* tetragonal (P42/nmc) Hf0.5Zr0.5O2 with Sr on 6.25% of the cation sites and compensating vacancies on 3.12% of the O sites, clamped to the polar phase's (111) plane at 0% biaxial strain, in its own lowest orientation, one quasi-random Hf15Zr15Sr2O62 cell: HSE06 on r2SCAN+rVV10 geometries (remark: not checked against measurements; the tetragonal cell is distorted, and is tetragonal only on average) HOMO energy relative to the polar Pca2_1 film, anion-aligned -0.10 eV, CBO with respect to the polar Pca21 film, aligned at the anions 0.37 eV
* vacancy-compensated Ca-doped HfO$_2$ in the antipolar Pbca structure, 6.25% Ca on cation sites, 3.12% V_O on O sites, epitaxially strained to the (111) plane of the polar phase at 0% biaxial strain, in its own lowest-energy orientation, single Hf$_{30}$Ca$_2$O$_{62}$ SQS: HSE06 on r2SCAN+rVV10 geometries (remark: not checked against measurements) HOMO energy relative to the polar Pca2_1 film, anion-aligned -0.08 eV, CBO with respect to the polar Pca21 film, aligned at the anions 0.05 eV
* P21/c monoclinic phase of HfO$_2$ with Be dopants at 3.12% of cation sites and charge-neutralizing O vacancies at 1.56% of sites, epitaxially strained to the (111) plane of the polar phase at +2% biaxial strain, in its own lowest-energy orientation, single Hf$_{31}$BeO$_{63}$ SQS: HSE06 on r2SCAN+rVV10 geometries (remark: not checked against measurements) HOMO energy relative to the polar Pca2_1 film, anion-aligned -0.10 eV, CBO with respect to the polar Pca21 film, aligned at the anions -0.49 eV
* HfO$_2$:Ti (6.25 cat%) in the monoclinic P21/c phase, epitaxially strained to the (001) plane of the polar phase at 0% biaxial strain, in its own lowest-energy orientation, single Hf$_{30}$Ti$_2$O$_{64}$ SQS: HSE06 on r2SCAN+rVV10 geometries (remark: not checked against measurements) HOMO energy relative to the polar Pca2_1 film, anion-aligned -0.04 eV, CBO with respect to the polar Pca21 film, aligned at the anions 0.00 eV
* antipolar orthorhombic (Pbca) Hf0.5Zr0.5O2 with Er on 6.25% of the cation sites and compensating vacancies on 1.56% of the O sites, clamped to the polar phase's (111) plane at -2% biaxial strain, in its own lowest orientation, one quasi-random Hf15Zr15Er2O63 cell: HSE06 on r2SCAN+rVV10 geometries (remark: not checked against measurements; 4f levels left out) HOMO energy relative to the polar Pca2_1 film, anion-aligned -0.10 eV, CBO with respect to the polar Pca21 film, aligned at the anions -0.05 eV
* monoclinic (P21/c) Hf0.5Zr0.5O2 with Ti on 12.5% of the cation sites, clamped to the polar phase's (111) plane at -2% biaxial strain, in its own lowest orientation, one quasi-random Hf14Zr14Ti4O64 cell: HSE06 on r2SCAN+rVV10 geometries (remark: not checked against measurements; the monoclinic phase is strongly distorted) HOMO energy relative to the polar Pca2_1 film, anion-aligned -0.17 eV, CBO with respect to the polar Pca21 film, aligned at the anions 0.00 eV
* non-polar orthorhombic (Pbcn) HfO2 with N on 3.12% of the anion sites and compensating vacancies on 1.56% of the O sites, Hf$_{32}$O$_{61}$N$_2$ cell, energetically most favorable orientation of this phase when held to the polar phase's (111) plane at +2% equibiaxial strain: HSE06 on r2SCAN+rVV10 geometries (remark: not checked against measurements) HOMO energy relative to the polar Pca2_1 film, anion-aligned -0.12 eV, CBO with respect to the polar Pca21 film, aligned at the anions 0.06 eV
* tetragonal (P42/nmc) ZrO$_2$:Be with Be at a cation-site fraction of 3.12% and compensating V_O at an O-site fraction of 1.56%, epitaxially strained to the (001) plane of the polar phase at +2% biaxial strain, in its own lowest-energy orientation, single Zr$_{31}$BeO$_{63}$ SQS: HSE06 on r2SCAN+rVV10 geometries (remark: not checked against measurements; the tetragonal cell is distorted, and is tetragonal only on average) HOMO energy relative to the polar Pca2_1 film, anion-aligned -0.21 eV, CBO with respect to the polar Pca21 film, aligned at the anions 0.34 eV
* ZrO$_2$, polar orthorhombic Pca21 structure, O sublattice 1.56% vacant with no charge compensation, Zr$_{32}$O$_{63}$ cell, energetically most favorable orientation of this phase when held to the polar phase's (001) plane at -2% equibiaxial strain: HSE06 on r2SCAN+rVV10 geometries (remark: not checked against measurements) HOMO energy relative to the polar Pca2_1 film, anion-aligned 0.02 eV, CBO with respect to the polar Pca21 film, aligned at the anions -0.08 eV
* La/Nb-codoped HfO$_2$ in the antipolar Pbca phase, 6.25 cation% La and 6.25 cation% Nb, epitaxially strained to the (001) plane of the polar phase at -2% biaxial strain, in its own lowest-energy orientation, single Hf$_{28}$La$_2$Nb$_2$O$_{64}$ SQS: HSE06 on r2SCAN+rVV10 geometries (remark: not checked against measurements) HOMO energy relative to the polar Pca2_1 film, anion-aligned -0.06 eV, CBO with respect to the polar Pca21 film, aligned at the anions -0.16 eV
* ZrO$_2$, polar orthorhombic Pca21 structure, O sublattice 3.12% vacant with no charge compensation, Zr$_{32}$O$_{62}$ cell, energetically most favorable orientation of this phase when held to the polar phase's (111) plane at +2% equibiaxial strain: HSE06 on r2SCAN+rVV10 geometries (remark: not checked against measurements) HOMO energy relative to the polar Pca2_1 film, anion-aligned 0.00 eV, CBO with respect to the polar Pca21 film, aligned at the anions 0.00 eV
* HfO$_2$:Gd (Pca2₁, 6.25% cation-site substitution, 1.56% of O sites vacant for charge balance), epitaxially strained to the (001) plane of the polar phase at +2% biaxial strain, in its own lowest-energy orientation, single Hf$_{30}$Gd$_2$O$_{63}$ SQS: HSE06 on r2SCAN+rVV10 geometries (remark: not checked against measurements; 4f levels left out) HOMO energy relative to the polar Pca2_1 film, anion-aligned -0.02 eV, CBO with respect to the polar Pca21 film, aligned at the anions 0.04 eV
* Hf$_{0.5}$Zr$_{0.5}$O$_2$, polar orthorhombic Pca21 structure, O sublattice 3.12% vacant with no charge compensation, epitaxially strained to the (111) plane of the polar phase at +2% biaxial strain, in its own lowest-energy orientation, single Hf$_{16}$Zr$_{16}$O$_{62}$ SQS: HSE06 on r2SCAN+rVV10 geometries (remark: not checked against measurements) HOMO energy relative to the polar Pca2_1 film, anion-aligned 0.00 eV, CBO with respect to the polar Pca21 film, aligned at the anions 0.00 eV